| compound | functional | E_v(film) - E_v(substrate) [eV] | E_c(film) - E_c(substrate) [eV] |
|---|---|---|---|
| tetragonal CaHI(001) with a tetragonal HgCdTe2(001) [zincblende (100)] overlayer | r²SCAN+rVV10 with HSE06 band edges | 1.71 | -1.77 |
| cubic SrTe(100) with a monoclinic Ag2ZnSiS4(010) overlayer | r²SCAN+rVV10 with HSE06 band edges | -1.06 | -0.28 |